DFT results

- Cs$_2$Li$_2$SiO$_4$ (space group P$\bar{1}$): DFT-PBEsol (remark: doubtful: it includes the strain energy of another functional's geometry) E$_f$ -2.2 eV/atom
- ZnHfO3 (space group R3c): DFT-r2SCAN E$_f$ -3.0 eV/atom
- CsK$_3$Pb$_2$O$_6$ (space group Pm): PBE+D3 (remark: doubtful: it includes the strain energy of another functional's geometry) E$_f$ -1.3 eV/atom
- Cs2Au2I5Br (space group Fmm2): SevenNet-l3i5 (machine-learned potential) E$_f$ -0.9 eV/atom
- LaIn$_2$Ga$_4$ (space group Cmm2): DFT-r2SCAN (remark: doubtful: it includes the strain energy of another functional's geometry) E$_f$ -0.4 eV/atom
- HfSiC$_2$ (space group P3m1): MACE-MPA-0+D3(BJ) (machine-learned potential) E$_f$ -0.1 eV/atom
- TiS (space group P$\bar{6}$m2): DFT-PBEsol (remark: doubtful: it includes the strain energy of another functional's geometry) E$_f$ -1.6 eV/atom [observed: TiS (P63/mmc): formation enthalpy = -63.4 kcal/mol, or -1.37 eV/atom (298 K)]
- PbSiS3 (space group R3c): SCAN (remark: doubtful: it includes the strain energy of another functional's geometry) E$_f$ -0.5 eV/atom
- Co$_6$NiPdSi$_8$ (space group R3): r2SCAN+rVV10 (remark: doubtful: it includes the strain energy of another functional's geometry) E$_f$ -0.5 eV/atom
- MoSTe (space group P3m1): PBE+D3(BJ) E$_f$ -0.6 eV/atom
- Mg$_2$CdZn$_3$S$_3$Se$_3$ (space group P31m): DFT-PBE E$_f$ -0.9 eV/atom
- W2GeSi3 (space group Amm2): rev-vdW-DF2 (remark: doubtful: it includes the strain energy of another functional's geometry) E$_f$ -0.1 eV/atom
- BaSrLaRuO6 (space group R3): optB88-vdW E$_f$ -2.8 eV/atom
- In5Al3P3Sb5 (space group Pm): DFT-r2SCAN E$_f$ -0.3 eV/atom
- Ag$_2$CS$_3$ (space group Cmc2$_1$): DFT-PBE E$_f$ 0.1 eV/atom
- Zr$_2$Si (space group I4/mcm): DFT-PBEsol E$_f$ -0.8 eV/atom [observed: formation enthalpy = -208.5 kJ/mol, or -0.7203 eV/atom (tetragonal)]
- In$_3$PAs$_2$ (space group P3m1): DFT-PBE E$_f$ -0.2 eV/atom
- Al$_3$Ga$_2$P$_4$Sb (space group Cm): PET-MAD-S 1.6 (machine-learned potential) E$_f$ -0.5 eV/atom
- ordered Mo$_{0.5}$W$_{0.5}$S$_3$ (space group P4cc): r2SCAN+D3(BJ) E$_f$ -0.5 eV/atom
- PdNiGeSi (space group P2$_1$/m): AM05 (remark: doubtful: it includes the strain energy of another functional's geometry) E$_f$ -0.5 eV/atom
- ordered In$_{0.25}$Al$_{0.75}$As (space group Cm): DFT-r2SCAN (remark: doubtful: it includes the strain energy of another functional's geometry) E$_f$ -0.6 eV/atom
- alpha-TiPt: PET-OMAD-S (machine-learned potential) E$_f$ -0.9 eV/atom
- Ta$_2$NbC$_3$ (space group C2/m): DFT-PBEsol E$_f$ -0.7 eV/atom
- ordered W$_{0.8}$Mo$_{0.2}$N (space group Amm2): DFT-r2SCAN E$_f$ -0.2 eV/atom